Relaxed structures from a DFT study of CoCl adsorbed on Al/Co-terminated CoAl(110) precovered with 6.6 Cl per nm²

They can include metastable forms and reference structures, such as a clean host or a free molecule. Learned potentials proposed many of the starting structures, and made any amorphous part.

A slab (Al32Cl7Co33, net moment 3.5 μB), relaxed in rev-vdW-DF2 with the first 32 atoms held:
72
Lattice="9.8332 0 0 -3.2777 9.2708 0 0 0 22.5" pbc="T T F"
Al 0 0 6
Co 2.458 0 6
Al 4.917 0 6
Co 7.375 0 6
Co -0.819 2.318 6
Al 1.639 2.318 6
Co 4.097 2.318 6
Al 6.555 2.318 6
Al -1.639 4.635 6
Co 0.819 4.635 6
Al 3.278 4.635 6
Co 5.736 4.635 6
Co -2.458 6.953 6
Al 0 6.953 6
Co 2.458 6.953 6
Al 4.917 6.953 6
Co 0.819 1.159 8.007
Al 3.278 1.159 8.007
Co 5.736 1.159 8.007
Al 8.194 1.159 8.007
Al 0 3.477 8.007
Co 2.458 3.477 8.007
Al 4.917 3.477 8.007
Co 7.375 3.477 8.007
Co -0.819 5.794 8.007
Al 1.639 5.794 8.007
Co 4.097 5.794 8.007
Al 6.555 5.794 8.007
Al -1.639 8.112 8.007
Co 0.819 8.112 8.007
Al 3.278 8.112 8.007
Co 5.736 8.112 8.007
Al 0.003 0.006 9.989
Co 7.356 0.01 10.049
Co -0.812 2.311 10.016
Al 1.639 2.318 9.993
Co 4.09 2.325 10.016
Al 6.555 2.317 9.979
Al -1.641 4.643 9.98
Co 0.8 4.646 10.041
Al 3.275 4.629 9.99
Co 5.755 4.625 10.049
Co 2.48 6.942 10.04
Al 0 6.953 10.011
Al 4.917 6.953 9.981
Co 7.354 6.964 10.04
Co -0.8 9.26 10.041
Al 1.641 9.264 9.981
Co 0.788 1.189 11.895
Co 5.75 1.19 11.929
Co 2.49 3.446 11.895
Co 7.362 3.447 11.926
Co -0.809 5.742 11.904
Co 4.048 5.828 11.865
Co 5.785 8.077 11.865
Co 0.81 8.164 11.904
Al 3.293 1.172 12.141
Al -0.014 3.463 12.141
Al 8.224 1.142 12.169
Al 4.888 3.492 12.171
Al 1.626 5.803 12.16
Al 6.543 5.785 12.213
Al -1.626 8.103 12.16
Al 3.291 8.122 12.213
Co 6.564 2.321 13.699
Cl 1.713 0.604 13.953
Cl 1.561 4.029 13.953
Cl 4.787 5.272 13.961
Cl -1.639 6.245 13.994
Cl 1.638 7.66 13.995
Cl 5.045 8.629 13.961
Cl 6.614 2.347 15.785

A slab (Al32Cl7Co33, net moment 4.4 μB), relaxed in rev-vdW-DF2 with the first 32 atoms held:
72
Lattice="9.8332 0 0 -3.2777 9.2708 0 0 0 22.5" pbc="T T F"
Al 0 0 6
Co 2.458 0 6
Al 4.917 0 6
Co 7.375 0 6
Co -0.819 2.318 6
Al 1.639 2.318 6
Co 4.097 2.318 6
Al 6.555 2.318 6
Al -1.639 4.635 6
Co 0.819 4.635 6
Al 3.278 4.635 6
Co 5.736 4.635 6
Co -2.458 6.953 6
Al 0 6.953 6
Co 2.458 6.953 6
Al 4.917 6.953 6
Co 0.819 1.159 8.007
Al 3.278 1.159 8.007
Co 5.736 1.159 8.007
Al 8.194 1.159 8.007
Al 0 3.477 8.007
Co 2.458 3.477 8.007
Al 4.917 3.477 8.007
Co 7.375 3.477 8.007
Co -0.819 5.794 8.007
Al 1.639 5.794 8.007
Co 4.097 5.794 8.007
Al 6.555 5.794 8.007
Al -1.639 8.112 8.007
Co 0.819 8.112 8.007
Al 3.278 8.112 8.007
Co 5.736 8.112 8.007
Al 0.009 0.009 9.991
Co 7.38 0.001 9.995
Al 1.626 2.301 10.002
Co 4.101 2.315 10.015
Al 6.557 2.333 10.003
Co 8.998 2.326 10.021
Co 0.809 4.64 10.032
Al 3.279 4.619 10.001
Co 5.737 4.628 10.035
Al -1.644 4.656 10.008
Co -2.438 6.948 10.021
Al 0.018 6.942 10.042
Co 2.456 6.95 10.018
Al 4.906 6.963 10.004
Co -0.818 9.268 10.025
Al 1.64 9.264 9.984
Co 5.771 1.165 11.936
Co 2.455 3.394 11.909
Co 4.03 5.766 11.948
Co 5.743 8.212 11.927
Co 0.8 1.117 12.023
Al -0.026 3.464 11.999
Co 7.381 3.494 12.047
Al 6.433 5.89 11.977
Al -1.557 8.07 12.007
Co 0.919 8.174 11.969
Al 3.293 1.169 12.063
Al 8.173 1.17 12.067
Co -0.823 5.766 12.081
Al 1.683 5.779 12.06
Al 3.353 8.097 12.079
Al 4.902 3.442 12.17
Co 6.666 2.118 13.756
Cl 1.216 2.715 13.798
Cl 7.479 5.066 13.822
Cl -2.876 8.659 13.823
Cl 3.841 0.028 13.989
Cl 4.205 4.815 14.007
Cl 0.634 5.968 14.031
Cl 7.177 1.516 15.698

A slab (Al32Cl7Co33, net moment 3.8 μB), relaxed in rev-vdW-DF2 with the first 32 atoms held:
72
Lattice="9.8332 0 0 -3.2777 9.2708 0 0 0 22.5" pbc="T T F"
Al 0 0 6
Co 2.458 0 6
Al 4.917 0 6
Co 7.375 0 6
Co -0.819 2.318 6
Al 1.639 2.318 6
Co 4.097 2.318 6
Al 6.555 2.318 6
Al -1.639 4.635 6
Co 0.819 4.635 6
Al 3.278 4.635 6
Co 5.736 4.635 6
Co -2.458 6.953 6
Al 0 6.953 6
Co 2.458 6.953 6
Al 4.917 6.953 6
Co 0.819 1.159 8.007
Al 3.278 1.159 8.007
Co 5.736 1.159 8.007
Al 8.194 1.159 8.007
Al 0 3.477 8.007
Co 2.458 3.477 8.007
Al 4.917 3.477 8.007
Co 7.375 3.477 8.007
Co -0.819 5.794 8.007
Al 1.639 5.794 8.007
Co 4.097 5.794 8.007
Al 6.555 5.794 8.007
Al -1.639 8.112 8.007
Co 0.819 8.112 8.007
Al 3.278 8.112 8.007
Co 5.736 8.112 8.007
Al 4.912 -0.001 10.011
Co 7.358 0.015 10.03
Al 9.827 0.003 9.989
Co -0.817 2.323 10.018
Al 1.631 2.313 9.982
Co 4.079 2.328 10.036
Al 6.541 2.31 9.98
Al 3.288 4.632 9.986
Al -1.624 4.653 10.011
Al 0.002 6.946 9.991
Co 2.469 6.938 10.006
Al 4.919 6.952 9.988
Co 7.373 6.952 10.032
Co -0.807 9.262 10.03
Co 5.756 4.624 10.052
Co 0.802 4.65 10.054
Co 5.784 1.143 11.923
Co 0.773 1.187 11.886
Co 2.508 3.419 11.862
Co 7.383 3.476 11.924
Co 4.071 5.826 11.89
Co 0.796 8.054 11.911
Co 5.765 8.077 11.889
Al 8.205 1.162 12.137
Al 1.717 5.74 12.115
Co -0.812 5.836 12.087
Al 3.268 8.111 12.096
Al -1.681 8.15 12.089
Al 3.297 1.129 12.16
Al 0.029 3.456 12.177
Al 4.917 3.475 12.199
Al 6.554 5.806 12.181
Co 8.137 4.451 13.737
Cl 1.582 0.453 13.942
Cl 0.369 6.915 13.858
Cl 4.85 8.716 13.943
Cl 4.962 1.684 14.001
Cl 1.745 3.851 13.969
Cl 4.838 5.261 13.97
Cl 8.017 3.81 15.724

A slab (Al32Cl7Co33, net moment 3.8 μB), relaxed in rev-vdW-DF2 with the first 32 atoms held:
72
Lattice="9.8332 0 0 -3.2777 9.2708 0 0 0 22.5" pbc="T T F"
Al 0 0 6
Co 2.458 0 6
Al 4.917 0 6
Co 7.375 0 6
Co -0.819 2.318 6
Al 1.639 2.318 6
Co 4.097 2.318 6
Al 6.555 2.318 6
Al -1.639 4.635 6
Co 0.819 4.635 6
Al 3.278 4.635 6
Co 5.736 4.635 6
Co -2.458 6.953 6
Al 0 6.953 6
Co 2.458 6.953 6
Al 4.917 6.953 6
Co 0.819 1.159 8.007
Al 3.278 1.159 8.007
Co 5.736 1.159 8.007
Al 8.194 1.159 8.007
Al 0 3.477 8.007
Co 2.458 3.477 8.007
Al 4.917 3.477 8.007
Co 7.375 3.477 8.007
Co -0.819 5.794 8.007
Al 1.639 5.794 8.007
Co 4.097 5.794 8.007
Al 6.555 5.794 8.007
Al -1.639 8.112 8.007
Co 0.819 8.112 8.007
Al 3.278 8.112 8.007
Co 5.736 8.112 8.007
Al 9.831 0.002 9.987
Al 1.644 2.313 9.989
Co 4.101 2.323 10.018
Al 6.567 2.338 10.012
Co 9.013 2.316 10.032
Co 0.807 4.645 10.03
Al 3.276 4.626 9.983
Al 8.187 4.635 9.99
Al 0.001 6.949 10.01
Co 2.474 6.94 10.036
Al 4.91 6.962 9.986
Co 7.357 6.959 10.005
Co -0.8 9.259 10.03
Al 1.636 9.255 9.981
Co 7.357 0.015 10.053
Co 5.756 4.623 10.054
Co 0.777 1.173 11.889
Co 5.732 1.167 11.926
Co 2.499 3.441 11.886
Co -0.864 5.753 11.909
Co 4.026 5.819 11.863
Co 5.774 8.097 11.89
Co 0.789 8.151 11.923
Al 3.277 1.169 12.136
Al 0.049 3.449 12.088
Co 7.412 3.498 12.086
Al 6.478 5.85 12.112
Al -1.637 8.103 12.095
Al 8.206 1.16 12.18
Al 4.888 3.495 12.181
Al 1.605 5.802 12.161
Al 3.276 8.111 12.2
Co 6.414 2.202 13.739
Cl 1.681 0.521 13.943
Cl 1.528 3.956 13.942
Cl 8.02 4.987 13.855
Cl 4.671 5.231 13.971
Cl 1.568 7.554 14.002
Cl 4.984 8.622 13.97
Cl 5.919 1.89 15.746

A slab (Al32Cl7Co33, net moment 3.3 μB), relaxed in rev-vdW-DF2 with the first 32 atoms held:
72
Lattice="9.8332 0 0 -3.2777 9.2708 0 0 0 22.5" pbc="T T F"
Al 0 0 6
Co 2.458 0 6
Al 4.917 0 6
Co 7.375 0 6
Co -0.819 2.318 6
Al 1.639 2.318 6
Co 4.097 2.318 6
Al 6.555 2.318 6
Al -1.639 4.635 6
Co 0.819 4.635 6
Al 3.278 4.635 6
Co 5.736 4.635 6
Co -2.458 6.953 6
Al 0 6.953 6
Co 2.458 6.953 6
Al 4.917 6.953 6
Co 0.819 1.159 8.007
Al 3.278 1.159 8.007
Co 5.736 1.159 8.007
Al 8.194 1.159 8.007
Al 0 3.477 8.007
Co 2.458 3.477 8.007
Al 4.917 3.477 8.007
Co 7.375 3.477 8.007
Co -0.819 5.794 8.007
Al 1.639 5.794 8.007
Co 4.097 5.794 8.007
Al 6.555 5.794 8.007
Al -1.639 8.112 8.007
Co 0.819 8.112 8.007
Al 3.278 8.112 8.007
Co 5.736 8.112 8.007
Co 2.451 0.006 10.036
Al 1.642 2.31 9.983
Co 4.113 2.304 10.037
Al 6.56 2.313 9.964
Co 9.01 2.322 10.027
Al -1.628 4.644 9.985
Co 0.833 4.627 10.02
Al 3.291 4.64 9.994
Co 5.744 4.641 10.025
Al 0.001 6.946 10.032
Co 7.374 6.947 10.039
Co 2.454 6.957 10.043
Al 4.917 6.952 10.011
Al 1.632 9.256 9.971
Co 4.098 9.265 10.028
Al 6.553 9.266 9.992
Co 0.911 1.103 11.878
Co 5.797 1.143 11.89
Co 7.394 3.402 11.902
Co 2.462 3.47 11.864
Co -0.763 5.667 11.95
Co 4.165 5.726 11.921
Co 5.851 8.045 11.907
Co 0.934 8.091 11.919
Al 8.266 1.106 12.141
Al 0.04 3.431 12.133
Al 4.945 3.464 12.145
Al -1.57 8.075 12.128
Al 3.336 1.131 12.18
Al 1.645 5.774 12.155
Al 6.569 5.76 12.182
Al 3.337 8.089 12.157
Co 6.584 2.257 13.655
Cl 0.233 1.938 13.938
Cl 3.304 2.833 13.922
Cl 4.967 8.576 13.931
Cl -1.794 5.768 14.009
Cl 3.086 6.04 13.975
Cl 0.046 8.633 13.968
Cl 6.533 2.315 15.744

A slab (Al32Cl6Co32), relaxed in rev-vdW-DF2 with the first 32 atoms held:
70
Lattice="9.8332 0 0 -3.2777 9.2708 0 0 0 22.5" pbc="T T F"
Al 0 0 6
Co 2.458 0 6
Al 4.917 0 6
Co 7.375 0 6
Co -0.819 2.318 6
Al 1.639 2.318 6
Co 4.097 2.318 6
Al 6.555 2.318 6
Al -1.639 4.635 6
Co 0.819 4.635 6
Al 3.278 4.635 6
Co 5.736 4.635 6
Co -2.458 6.953 6
Al 0 6.953 6
Co 2.458 6.953 6
Al 4.917 6.953 6
Co 0.819 1.159 8.007
Al 3.278 1.159 8.007
Co 5.736 1.159 8.007
Al 8.194 1.159 8.007
Al 0 3.477 8.007
Co 2.458 3.477 8.007
Al 4.917 3.477 8.007
Co 7.375 3.477 8.007
Co -0.819 5.794 8.007
Al 1.639 5.794 8.007
Co 4.097 5.794 8.007
Al 6.555 5.794 8.007
Al -1.639 8.112 8.007
Co 0.819 8.112 8.007
Al 3.278 8.112 8.007
Co 5.736 8.112 8.007
Al 4.921 0.002 9.991
Co 7.367 0.01 10.04
Al 1.639 2.318 9.992
Co 4.099 2.329 10.013
Co 9.012 2.306 10.013
Co 0.809 4.646 10.021
Al 3.281 4.638 9.986
Co 5.744 4.626 10.04
Al 8.19 4.634 9.991
Co 2.471 6.947 10.004
Al 0 6.954 10.032
Al 4.917 6.953 10.001
Co 7.362 6.96 10.004
Co -0.809 9.261 10.02
Al 6.552 9.269 9.985
Al 6.555 2.318 10.061
Co 0.76 1.167 11.885
Co 2.516 3.468 11.885
Co -0.866 5.741 11.944
Co 4.028 5.798 11.908
Co 5.805 8.108 11.907
Co 0.867 8.166 11.945
Co 5.639 1.105 11.985
Co 7.471 3.531 11.984
Al 3.216 1.192 12.079
Al 0.061 3.443 12.078
Al 1.586 5.826 12.105
Al 6.494 5.838 12.094
Al -1.586 8.081 12.105
Al 3.34 8.069 12.095
Al 8.134 1.195 12.164
Al 4.976 3.44 12.164
Cl 1.73 0.595 13.931
Cl 1.545 4.038 13.931
Cl 7.984 4.831 13.851
Cl 1.846 9.08 13.854
Cl 4.71 5.091 13.975
Cl 5.119 8.81 13.975
